Cd2ZnCl6, two-dimensional structure
functional: DFT-PBE
average distance from each atom to its closest neighbor: 2.562 angstrom
thickness between the outermost atoms: 2.956 angstrom
lattice parameter along the a axis: 3.789 angstrom
b lattice parameter: 19.74 angstrom
mean distance between the cadmium site and the 6 closest atoms: 2.657 angstrom

ScIn4GaN6 [P3m1], +1.5% biaxial strain in the (0001) plane, other dimensions held
functional: DFT (LDA)
average distance from each atom to its closest neighbor: 2.089 angstrom
d_min(In–first shell): 2.141 angstrom
longest In–neighbour distance in the first coordination sphere: 2.188 angstrom

Sr2NbTiO6 [P4/mmm], +4.5% biaxial strain in the (100) plane, other dimensions held
functional: DFT (LDA)
average distance from each atom to its closest neighbor: 2.154 angstrom
d_min(O–first shell): 1.966 angstrom
longest O–neighbour distance in the first coordination sphere: 2.054 angstrom

BaPbSn2O6 [I-42m], on the lattice of SrPbSn2O6
functional: DFT-PBE
average distance from each atom to its closest neighbor: 2.197 angstrom
mean distance between the barium site and the 8 closest atoms: 2.816 angstrom